Computed values

At the HSE06 hybrid DFT level, Ge on N's site in wurtzite GaN (P63mc) (charge +1, spin 1, about C3v symmetry, nucleus: Ga with 3 N at 1.90 to 1.92 Å and 1 Ge at 2.35 Å, 2.35 Å from the atom with the most spin, mean of 3 alike) (remark: the isotropic part lacks core polarization) shows a ⁶⁹Ga principal hyperfine coupling constant (smallest in magnitude) of -7.22 MHz, a ⁶⁹Ga A-tensor eigenvalue of intermediate magnitude of -7.38 MHz and a largest-magnitude principal value of the ⁶⁹Ga hyperfine tensor of 73.9 MHz.